DFT results

| Compound | System | Functional | Remark | Initial-state O 1s core-level shift (CLS) from the mean O binding energy in the defect-free film [eV] | O 1s binding energy shift in the initial-state approximation, relative to the same atom without the defect [eV] |
|---|---|---|---|---|---|
| amorphous InGaZnO4 | O atom (neighbours Ga at 1.91 Å (which has 5 O), Zn at 2.01 Å (5 O), In at 2.08 Å (4 O); 2.61 Å from the defect) at an O vacancy (charge 0; the missing O was bonded to 2 In, 1 Ga and 1 Zn; nearest metals In at 1.8 Å, Zn at 1.9 Å, Ga at 2.2 Å, In at 2.7 Å and Zn at 3.2 Å) | r2SCAN | not checked against measurements; a learned potential made the glass; with the core hole its sign may differ | -0.10 | 0.51 |